[harmonic transition-state theory on rev-vdW-DF2] surface reaction Ru(OH)F4_ads → RuOF4_ads + H_ads on single-crystal Ru(0001) (remark: this method missed its lab check on barriers): log10(kf/s⁻¹) at 200 °C = 5.4, log10(kf/s⁻¹) at 300 °C = 6.8, log10(kf/s⁻¹) at 400 °C = 7.7, log10 of the site-normalized backward rate constant in s⁻¹ at unit coverages, 300 °C = 4.5
[harmonic transition-state theory on RPBE//rev-vdW-DF2] CHC(O)O* dissociation into CO2* and CH* on Rh(211): log10(kf/s⁻¹) at 200 °C = 5.2, log10(kf/s⁻¹) at 300 °C = 6.6, log10(kf/s⁻¹) at 400 °C = 7.6, log10 of the site-normalized backward rate constant in s⁻¹ at unit coverages, 300 °C = 1.6
[harmonic transition-state theory on rev-vdW-DF2] reaction MoH2(EtCp)* → MoH(EtCp)* + H* on Mo(110) (remark: this method missed its lab check on barriers): log10(kf/s⁻¹) at 200 °C = 10.5, log10(kf/s⁻¹) at 300 °C = 11.0, log10(kf/s⁻¹) at 400 °C = 11.3, log10 of the site-normalized backward rate constant in s⁻¹ at unit coverages, 300 °C = 9.5
[harmonic transition-state theory on rev-vdW-DF2] reaction between surface-bound AlF and H that leaves Al and HF adsorbed on the (111) plane of iridium (remark: this method missed its lab check on barriers; a lower minimum lies just before the saddle; no saddle was found on the path): log10 of the forward rate constant in s⁻¹ at 200 °C, per site at unit coverages = -11.8, log10 of the forward rate constant in s⁻¹ at 300 °C, per site at unit coverages = -7.1, log10 of the forward rate constant in s⁻¹ at 400 °C, per site at unit coverages = -3.8
[harmonic transition-state theory on r2SCAN+rVV10//rev-vdW-DF2] the reaction cyclo[C(CH2CH3)(SiH3)CHCHCHCH]* → cyclo[C(CH2CH3)(SiH2)CHCHCHCH]* + H* on Ni/Si-terminated NiSi(111) (remark: the same calculation in rev-vdW-DF2 missed its lab check on barriers; no saddle, as the path falls straight to the products): log10(kf/s⁻¹) at 200 °C = 12.0, log10(kf/s⁻¹) at 300 °C = 12.2, log10(kf/s⁻¹) at 400 °C = 12.2, log10 of the site-normalized backward rate constant in s⁻¹ at unit coverages, 300 °C = 4.0, log10 of the reactive sticking probability at 300 °C = 0.0
[harmonic transition-state theory on RPBE//rev-vdW-DF2] Rh(C2H5)F2(a) → Rh(C2H5)F(a) + F(a) on RhAl(110)-Al/Rh: log10(kf/s⁻¹) at 200 °C = 7.9, log10(kf/s⁻¹) at 300 °C = 8.8, log10(kf/s⁻¹) at 400 °C = 9.4, log10 of the site-normalized backward rate constant in s⁻¹ at unit coverages, 300 °C = 7.1
[harmonic transition-state theory on rev-vdW-DF2] the reaction HCN* → CN* + H* on Si-terminated tetragonal WSi2(112) (remark: this method missed its lab check on barriers; the surface itself rearranges): log10(kf/s⁻¹) at 200 °C = 1.1, log10(kf/s⁻¹) at 300 °C = 3.3, log10(kf/s⁻¹) at 400 °C = 4.9
[harmonic transition-state theory on optB88-vdW//rev-vdW-DF2] surface reaction CH3CH2CH3_ads → CH3CH2CH2_ads + H_ads on single-crystal W(110) (remark: the same calculation in rev-vdW-DF2 missed its lab check on barriers): log10(kf/s⁻¹) at 200 °C = 5.4, log10(kf/s⁻¹) at 300 °C = 6.5, log10(kf/s⁻¹) at 400 °C = 7.4, log10 of the site-normalized backward rate constant in s⁻¹ at unit coverages, 300 °C = 2.0, log10 of the reactive sticking probability at 300 °C = -5.0
[harmonic transition-state theory on RPBE//rev-vdW-DF2] NH2NH(a) → NH2N(a) + H(a) on TiN(100)-N/Ti: log10(kf/s⁻¹) at 200 °C = -3.3, log10(kf/s⁻¹) at 300 °C = -0.6, log10(kf/s⁻¹) at 400 °C = 1.3, log10 of the site-normalized backward rate constant in s⁻¹ at unit coverages, 300 °C = 8.1
[harmonic transition-state theory on r2SCAN+rVV10//rev-vdW-DF2] the reaction AlH2F* → AlH2* + F* on Al/Ir-terminated IrAl(110) (remark: the same calculation in rev-vdW-DF2 missed its lab check on barriers; a bond is so stretched that an adsorbate may be little more than its pieces; the saddle has no imaginary mode on a rigid slab): log10(kf/s⁻¹) at 200 °C = -5.4, log10(kf/s⁻¹) at 300 °C = -2.3, log10(kf/s⁻¹) at 400 °C = -0.1, log10 of the site-normalized backward rate constant in s⁻¹ at unit coverages, 300 °C = 11.9
[harmonic transition-state theory on r2SCAN+rVV10//rev-vdW-DF2] reaction Ru(Cp)* → Ru* + (Cp)* on Al-terminated RuAl(100) (remark: the same calculation in rev-vdW-DF2 missed its lab check on barriers; no saddle, and the path may rise further): log10(kf/s⁻¹) at 200 °C = -5.0, log10(kf/s⁻¹) at 300 °C = -1.7, log10(kf/s⁻¹) at 400 °C = 0.7, log10 of the site-normalized backward rate constant in s⁻¹ at unit coverages, 300 °C = 13.1
[harmonic transition-state theory on r2SCAN+rVV10//rev-vdW-DF2] the reaction HI* + O* → OH* + I* on Si-terminated PtSi(011) (axes b < a < c) (remark: the same calculation in rev-vdW-DF2 missed its lab check on barriers; the surface itself rearranges): log10 of the forward rate constant in s⁻¹ at 200 °C, per site at unit coverages = 11.9, log10 of the forward rate constant in s⁻¹ at 300 °C, per site at unit coverages = 11.8, log10 of the forward rate constant in s⁻¹ at 400 °C, per site at unit coverages = 11.7, log10 of the site-normalized backward rate constant in s⁻¹ at unit coverages, 300 °C = -10.4
[harmonic transition-state theory on RPBE//rev-vdW-DF2] reaction CH2OH* → CH2* + OH* on Si/Ti-terminated C54-TiSi2(131) (axes a < b < c): log10(kf/s⁻¹) at 200 °C = 9.2, log10(kf/s⁻¹) at 300 °C = 9.8, log10(kf/s⁻¹) at 400 °C = 10.3, log10 of the site-normalized backward rate constant in s⁻¹ at unit coverages, 300 °C = -5.6
[harmonic transition-state theory on rev-vdW-DF2] the reaction Ni(Cp)* → Ni* + (Cp)* on Al/Ni-terminated NiAl(110) precovered with 2.4 Ni(Cp) per nm², 1.64 nm² cell (remark: this method missed its lab check on clean surfaces' barriers; the barrier may be too high, as the path starts above the reactants' lowest state; the saddle has no imaginary mode on a rigid slab; a lower path may have been missed; DFT didn't follow the whole path): log10(kf/s⁻¹) at 200 °C = -1.8, log10(kf/s⁻¹) at 300 °C = 0.9, log10(kf/s⁻¹) at 400 °C = 2.7, log10 of the site-normalized backward rate constant in s⁻¹ at unit coverages, 300 °C = 7.0
[harmonic transition-state theory on rev-vdW-DF2] surface reaction OCHNCH(O)CO_ads → OCHNCHCO_ads + O_ads on single-crystal Cu(111) (remark: this method missed its lab check on barriers): log10(kf/s⁻¹) at 200 °C = 3.8, log10(kf/s⁻¹) at 300 °C = 5.3, log10(kf/s⁻¹) at 400 °C = 6.4, log10 of the site-normalized backward rate constant in s⁻¹ at unit coverages, 300 °C = 8.0
[harmonic transition-state theory on r2SCAN+rVV10//rev-vdW-DF2] the reaction CHNH2* → CHNH* + H* on Pt(111) (remark: the same calculation in rev-vdW-DF2 missed its lab check on barriers): log10(kf/s⁻¹) at 200 °C = 4.5, log10(kf/s⁻¹) at 300 °C = 6.1, log10(kf/s⁻¹) at 400 °C = 7.2, log10 of the site-normalized backward rate constant in s⁻¹ at unit coverages, 300 °C = 5.1
[harmonic transition-state theory on optB88-vdW//rev-vdW-DF2] reaction MoO2Cl2* + SiCl3* → MoO2Cl* + SiCl4* on Si-terminated hexagonal MoSi2(10-11) (remark: the same calculation in rev-vdW-DF2 missed its lab check on barriers; the surface itself rearranges; close to its periodic image, so may depend on the cell's size; only an estimate, as no saddle converged; further bonds break past the saddle): log10 of the forward rate constant in s⁻¹ at 200 °C, per site at unit coverages = 5.1, log10 of the forward rate constant in s⁻¹ at 300 °C, per site at unit coverages = 6.5, log10 of the forward rate constant in s⁻¹ at 400 °C, per site at unit coverages = 7.4, log10 of the site-normalized backward rate constant in s⁻¹ at unit coverages, 300 °C = 8.3
[harmonic transition-state theory on RPBE//rev-vdW-DF2] surface reaction CCHCHCHCO_ads → CCHCHCHC_ads + O_ads on single-crystal Ni(111): log10(kf/s⁻¹) at 200 °C = 6.2, log10(kf/s⁻¹) at 300 °C = 7.5, log10(kf/s⁻¹) at 400 °C = 8.4, log10 of the site-normalized backward rate constant in s⁻¹ at unit coverages, 300 °C = 0.1
[harmonic transition-state theory on optB88-vdW//rev-vdW-DF2] H2O_ads + O_ads → 2 OH_ads over NbSi2(10-12) with Si termination (remark: the same calculation in rev-vdW-DF2 missed its lab check on barriers; the surface itself rearranges): log10 of the forward rate constant in s⁻¹ at 200 °C, per site at unit coverages = 10.0, log10 of the forward rate constant in s⁻¹ at 300 °C, per site at unit coverages = 10.2, log10 of the forward rate constant in s⁻¹ at 400 °C, per site at unit coverages = 10.3
[harmonic transition-state theory on RPBE//rev-vdW-DF2] reaction of adsorbed Mo(NH3)F6 to form adsorbed Mo(NH2)(HF)F5 at the molybdenum/nitrogen-terminated (001) face of beta-phase Mo2N (remark: the program warned about an electronic state; only an estimate, as no saddle converged): log10(kf/s⁻¹) at 200 °C = -3.3, log10(kf/s⁻¹) at 300 °C = -0.3, log10(kf/s⁻¹) at 400 °C = 1.8, log10 of the reverse rate constant in s⁻¹ at 300 °C = 7.0
[harmonic transition-state theory on r2SCAN+rVV10//rev-vdW-DF2] reaction AlH(Cp)* → AlH* + (Cp)* on Al/Co-terminated CoAl(110) (remark: the same calculation in rev-vdW-DF2 missed its lab check on barriers; the slab's lower magnetic state isn't used): log10(kf/s⁻¹) at 200 °C = 3.8, log10(kf/s⁻¹) at 300 °C = 5.5, log10(kf/s⁻¹) at 400 °C = 6.7, log10 of the site-normalized backward rate constant in s⁻¹ at unit coverages, 300 °C = 8.0
[harmonic transition-state theory on rev-vdW-DF2] AlH(CH3)2* dissociation to AlH(CH3)* and CH3* on the Al-terminated θ-CuAl2(001) surface at a precoverage of 6.8 CH3 nm⁻², slab area 1.46 × 10⁻¹⁴ cm² per cell (remark: this method missed its lab check on clean surfaces' barriers; the surface itself rearranges; the layer rearranges into a higher form than its reference, and a lower one may exist; the saddle has no imaginary mode on a rigid slab): log10(kf/s⁻¹) at 200 °C = 6.7, log10(kf/s⁻¹) at 300 °C = 7.7, log10(kf/s⁻¹) at 400 °C = 8.4, log10 of the site-normalized backward rate constant in s⁻¹ at unit coverages, 300 °C = 9.7
[harmonic transition-state theory on RPBE//rev-vdW-DF2] splitting of surface-bound SiCl2OC(CH3)(CHC(CH3)(O)) into surface-bound acac and SiCl2 fragments on the NiSi2(111) slab terminated by silicon, acac: acetylacetonate: log10(kf/s⁻¹) at 200 °C = 0.9, log10(kf/s⁻¹) at 300 °C = 3.3, log10(kf/s⁻¹) at 400 °C = 5.0, log10 of the site-normalized backward rate constant in s⁻¹ at unit coverages, 300 °C = 5.6
[harmonic transition-state theory on rev-vdW-DF2] SiFCH3* → CH3* + SiF* step on ruthenium/silicon-terminated CsCl-type RuSi(110) (remark: this method missed its lab check on barriers): log10(kf/s⁻¹) at 200 °C = 0.4, log10(kf/s⁻¹) at 300 °C = 2.5, log10(kf/s⁻¹) at 400 °C = 4.0, log10 of the site-normalized backward rate constant in s⁻¹ at unit coverages, 300 °C = 8.5
[harmonic transition-state theory on optB88-vdW//rev-vdW-DF2] reaction Ti(CH3)2Cp2* → Ti(CH2)(CH3)Cp2* + H* on Al-terminated Al3Ti(110) (remark: the same calculation in rev-vdW-DF2 missed its lab check on barriers; it probably has a faster way to split): log10(kf/s⁻¹) at 200 °C = 1.6, log10(kf/s⁻¹) at 300 °C = 3.5, log10(kf/s⁻¹) at 400 °C = 4.9, log10 of the site-normalized backward rate constant in s⁻¹ at unit coverages, 300 °C = 1.9, log10 of the reactive sticking probability at 300 °C = -7.8
[harmonic transition-state theory on rev-vdW-DF2] the reaction SiC* → C* + Si* on Si-terminated CoSi2(111) (remark: this method missed its lab check on barriers): log10(kf/s⁻¹) at 200 °C = 2.0, log10(kf/s⁻¹) at 300 °C = 3.9, log10(kf/s⁻¹) at 400 °C = 5.2
[harmonic transition-state theory on r2SCAN+rVV10//rev-vdW-DF2] reaction CH* → C* + H* on Si-terminated MnP-type RhSi(011) (axes b < a < c) (remark: the same calculation in rev-vdW-DF2 missed its lab check on barriers): log10(kf/s⁻¹) at 200 °C = -2.2, log10(kf/s⁻¹) at 300 °C = 0.5, log10(kf/s⁻¹) at 400 °C = 2.4, log10 of the site-normalized backward rate constant in s⁻¹ at unit coverages, 300 °C = 5.8